First-principles data

GaTlZnO4 in R3m, ε_biax = +2.25% in the (10-10) plane, all other strains zero
functional: PET-MAD-S 1.6+D3(BJ) (machine-learned potential)
strain energy E_s: 13.37 meV/atom
⟨σ_∥⟩ (tension positive): 7.455 GPa

GeSi2N4 in Imma, +2.4% [100] uniaxial strain, lateral dimensions fixed
functional: CHGNet 0.3.0 (machine-learned potential)
strain energy E_s: 6.188 meV/atom
σ_uniaxial (tensile > 0): 9.179 GPa